DFT results

Compound	System	Theory	Remark	⁶⁷Zn quadrupole coupling constant (C_Q) [MHz]
amorphous InGaZnO4 of low density (5.53 g/cm³)	Zn atom (bonded to 4 O; 3.43 Å from the defect) at an O vacancy holding one H (charge +1; as H on metal; the missing O was bonded to 1 Ga and 3 Zn; nearest metals Ga at 1.9 Å, Zn at 2.1 Å, Zn at 2.7 Å, Zn at 3.3 Å and Zn at 3.4 Å)	LAK on r²SCAN geometries	such values missed their lab check; a learned potential made the glass; the sign means little, as η is near 1	-25.3